Within DFT-PBEsol, Cs4MgCdGe2 (C2/m) is found to have a calculated smallest direct gap of 0.194 eV.